Task: estimate the PBEsol ΔSCF on r2SCAN geometries result for In_As in CuAu-I ordered In0.5Ga0.5As in P-4m2 (In and Ga in alternate (001) planes (the real alloy is mostly random), charge 0, atom: As with 2 Ga at 2.51 Å and 2 In at 2.69 to 2.74 Å, 3.9 Å from the defect) (remark: such values missed their lab check; one k-point can split like atoms by about 0.3 eV).
Answer: core-level As 3d binding-energy shift (relative to the perfect crystal) 0.11 eV

Task: estimate the PBEsol ΔSCF on r2SCAN geometries result for the (As_Ga + V_Ga) complex in GaAs (charge -1, atom: As with 3 Ga at 2.40 to 2.42 Å, 2.2 Å from the defect) (remark: such values missed their lab check; one k-point can split like atoms by about 0.3 eV).
Answer: core-level As 3d binding-energy shift (relative to the perfect crystal) -0.83 eV

Task: estimate the r2SCAN ΔSCF on HSE06 geometries result for an As atom (bonded to 1 Ga at 2.47 Å, 1 As at 2.49 Å and 1 In at 2.65 Å; 2.3 Å from the defect's centre; 1.0 Å into the In0.5Ga0.5As from the interface) at a regular As-As bond with added H (charge +1; 1.4 Å into the In0.5Ga0.5As from the interface) in a stack of Al2O3 on As-terminated In0.5Ga0.5As(001) (remark: atoms' shifts narrowly missed their lab check; one small model of the interface; the alloy is an ordered stand-in).
Answer: core-level As 3d binding-energy shift (relative to the mean line inside the In0.5Ga0.5As without the defect) 0.40 eV